Computed values

Crystal  Symmetry  System  Method  Result
Fr2KAgF6  No. 225  F_{i}× defect, 30-atom cell  r2SCAN+D4  near-Fermi-level density of states (DOS, window half-width ≈ 0.4 eV) 0.642 states/eV per atom
Pd2AgSn  No. 123  Pd_{Sn}× defect, 32-atom cell  SG4  near-Fermi-level density of states (DOS, window half-width ≈ 0.4 eV) 0.389 states/eV per atom
Ti4VO8  No. 12  Va_{Ti}× defect (site 3 of 3), 26-atom cell  PBEsol  near-Fermi-level density of states (DOS, window half-width ≈ 0.4 eV) 0.325 states/eV per atom; total magnetization of the cell 0.000 Bohr magnetons; largest single-site spin moment (m_max) 0.000 Bohr magnetons; spin polarization ratio near the Fermi energy 9.83 %
CoPd6Zn  No. 123  v_{Zn}× defect, 32-atom cell  r2SCAN  near-Fermi-level density of states (DOS, window half-width ≈ 0.4 eV) 0.897 states/eV per atom; spin polarization ratio near the Fermi energy -25.85 %; largest single-site spin moment (m_max) 2.347 Bohr magnetons